Calculated properties

[PBEsol] (101) surface of α-cristobalite SiO₂ with 4.9 Q³ silanols/nm², band of the O-H stretch of weakly hydrogen-bonded OH bonded to Hf and Si (one mode per cell) at the reacting site after the step O-HfCl3* + tBuOH → O-HfCl2(OtBu)* + HCl (earlier: HfCl4 binds at O-H and loses Cl as HCl), in-plane cell area of 1.6 nm² (remark: the product may have lower forms): mean internuclear distance r of the bonds taking part in the stretch = 0.989 Å